PBEsol, at 300 K with vibrations predicts that Zr6N (R-3, No. 148) has a vibrationally corrected PBEsol equilibrium volume at room temperature of 19.99 Å3/atom.

HSE06 predicts that Sb(SeO3)F (P21/m, No. 11) has a computed smallest direct gap of 4.97 eV.

r²SCAN, of the electrons alone, at long wavelengths gives chalcopyrite NaPN2 a real part of the refractive index of 1.945 and a n_max − n_min of 0.015.

r2SCAN gives Cs4Na3Ac7O14 (R-3m, No. 166) a formation energy from the elements of -2.73 eV atom⁻¹.

the Bethe-Salpeter equation (on r²SCAN's bands) predicts that Cs2CaH4 (I4/mmm, No. 139) has a lowest singlet exciton binding energy from the Bethe–Salpeter equation of 0.827 eV, an E(first bright exciton) − E(S1) of 0.000 meV, a total oscillator strength density of the lowest-lying bright exciton of 2.77 per nm³, an oscillator strength of the first bright exciton along its strongest polarization direction of 4.2 per nm³ and a ΔEST of 308.0 meV.

HSE06 predicts that Li4NH (P3m1, No. 156) has a computed band gap of 0.45 eV.

r²SCAN+rVV10 predicts that BaHgO2 (Pnnm, No. 58) has a formation energy from the elements of -1.76 eV atom⁻¹.

HSE06 gives Zn4Si2O7(OH)2·H2O (Imm2, No. 44) a computed band gap of 5.23 eV.